Simulation summary

According to r2SCAN+rVV10, TiRu2P3 (#31) has an atomic volume of 14 Å3/atom.

At the DFT-r2SCAN level, RuSi2O6 (#136) shows a formation energy from the elements of -2.2 eV atom⁻¹.

At the DFT-r2SCAN level, CuV8O20 (C2) shows a mass density of 3.57 g/cm3, an energy relative to competing phases of 27 meV atom⁻¹, a cohesive energy (E_coh) of 5.76 eV atom⁻¹ and a DOS at the Fermi level of 0.19 per eV per atom.

At the r2SCAN+rVV10 level, ScTaF8 (#2) shows an atomic volume of 12 Å3/atom.

According to DFT-r2SCAN, BaHfWO6 (#2) has an atomic volume of 15 Å3/atom.

At the DFT-r2SCAN level, the (010) facet of Al2SiO5 (#55) shows a surface energy σ of 1.6 J/m2.

At the DFT-r2SCAN level, LaPt2Ge (#194) shows a formation energy from the elements of -1.0 eV atom⁻¹.

At the r2SCAN+D4 level, Sb2Po2S (#166) shows an incompressibility of 32 GPa.

According to r2SCAN+U, copper oxoselenite (#9) has a shear modulus of elasticity of 28 GPa and a Young's modulus of 75 GPa.

At the DFT-r2SCAN level, HfW2O6 (#14) shows a mass density of 10.40 g/cm3, an energy relative to competing phases of 56 meV atom⁻¹ and a cohesive energy (E_coh) of 6.98 eV atom⁻¹.

At the r2SCAN+rVV10 level, TiSnWO7 (P21/c) shows a total magnetic moment per atom of 0.0 Bohr magnetons per atom.

According to r2SCAN+U, calcium ferrite-type NaMn2O4 has an incompressibility of 119 GPa.

According to DFT-r2SCAN, AlMoO3 (#148) has an incompressibility of 229 GPa.

According to DFT-r2SCAN, zinc silicon nitride (#166) has a calculated E_g of 2.9 eV.

At the PBEsol+DMFT at 600 K with J = 0.1 eV and a fixed double counting level, Mg13Rh(CN2)14 (#164) (j: 0.1, double counting: fixed, bands: pbesol, kelvin: 600) shows a minimum of the magnetic-ion character at the VBM and at the CBM (DMFT, 0 if gapless or if the gap is set by a wide band) of 0.00 %.

According to DFT-r2SCAN, Co4Ga (#166) has a formation energy from the elements of -0.1 eV atom⁻¹.

According to DFT-r2SCAN, YScV2Ge2 (#129) has a largest local moment of 1.95 μ_B, a magnetisation μ_0M of 0.00 T, a magnitude of the spin polarization at the Fermi level of 0.00 % and a magnetic energy difference ΔE = E_other − E_FM (lowest-energy other order) of -234.4 meV per magnetic atom.

At the DFT-r2SCAN level, ZnSi2O5 (#14) shows a formation energy from the elements of -2.7 eV atom⁻¹.

At the r2SCAN+U+rVV10 level, CoSn2O6 (#4) shows a formation energy from the elements of -1.6 eV atom⁻¹.

According to linear response in r2SCAN, tetragonal molybdenum monoboride has an electron-phonon coupling constant λ (r2SCAN) of 0.40.

According to DFT-r2SCAN, Nd2EuVSe6 (#18) has a mass density of 6.44 g/cm3, an energy relative to competing phases of 38 meV atom⁻¹ and a DOS at the Fermi level of 0.56 per eV per atom.

According to r2SCAN+U, ZnFeInO4 (#14) has a largest local moment of 3.84 μ_B, a magnetisation μ_0M of 0.00 T and a magnetic energy difference ΔE = E_other − E_FM (lowest-energy other order) of -115 meV per magnetic atom.

According to r2SCAN+U, LiFeGeO4 (#20) has a shear modulus of elasticity of 25 GPa and a Young's modulus of 65 GPa.

At the DFT-HSE06 level, LiBe4BN4 (#59) shows a calculated E_g of 4.3 eV.